{"formula": "LiMgIn2Br5", "sg": "Cmc21", "xc": "r²SCAN+rVV10", "avg. Bader charge (Li) [e]": 0.89, "avg. Bader charge (Mg) [e]": 1.72, "avg. Bader charge (In) [e]": 0.74, "avg. Bader charge (Br) [e]": -0.82}
{"formula": "LiGdNiPb", "sg": "F-43m, cubic", "xc": "r²SCAN", "Gd spin moment magnitude (with SOC) [Bohr magnetons]": 7.08}